Computed values

| formula | case | functional | remark | ¹⁷O NMR quadrupolar coupling parameter C_Q [MHz] | quadrupolar asymmetry |
|---|---|---|---|---|---|
| amorphous InGaZnO4 (a-InGaZnO4) | O atom (bonded to 2 Ga and 2 Zn; to 3 Ga and 1 Zn without the defect; 1.83 Å from the defect) at an O vacancy (charge +2; the missing O was bonded to 2 Ga and 1 Zn; nearest metals Zn at 1.6 Å, Ga at 2.3 Å, Ga at 2.3 Å, Ga at 2.6 Å and Ga at 3.2 Å) | r2SCAN meta-GGA | such values missed their lab check; a learned potential made the glass | -1.02 | 0.88 |